DFT results

Compound	Symmetry	Method	Bulk modulus under hydrostatic loading [GPa]
La3Cu2Zn2Si4	Immm, No. 71	DFT-r2SCAN	90.2
NiGaTe2	I-42d	r2SCAN+rVV10	56.0
Sr6HoSc(BO3)6	R-3, No. 148	DFT-r2SCAN	79.0
La3Sb5O12	I-43m, No. 217	DFT-r2SCAN	57.9